With DFT (r2SCAN), we obtain for the (110) facet of TaAl (space group I4_1/amd) (11.1 Å slab) a mean distance to the closest neighbouring atom of 2.738 Å, a slab thickness between the outermost nuclei of 9.790 Å and a minimum interatomic distance of 2.648 Å.
With PET-OMat-S (machine-learned potential), we obtain for Fe2Ni3Cu (space group P4/mmm) a heat of formation of 0.0 eV atom⁻¹.
Calculations on substitutional Cl on the Te site (Cl_Te) in FrKAg2Te2 (space group P-3m1) (sublattice concentration 1/8) with PET-MAD-S 1.6 (machine-learned potential) yield a substitutional energy of 0.0 eV.
With MACE-MPA-0 (machine-learned potential), we obtain for substitutional Lu on the Gd site (Lu_Gd) in M-type GdTaO4 (sublattice concentration 1/4) a substitutional energy of -0.2 eV.